Pt8Si3 in Cmmm / r²SCAN / net magnetic moment: 0.0 μB/atom
Sn₂Pb₂Mn₆ZrP₂ in #191 / r²SCAN / formation energy: -0.1 eV/atom
Hf₄As₃Te₂ in #160 / r2SCAN+rVV10 / computed band gap: 0.0 eV
TlI in I41md / r2SCAN+rVV10 / computed band gap: 2.5 eV; vs measured: TlI (Cmcm): band gap 2.79 eV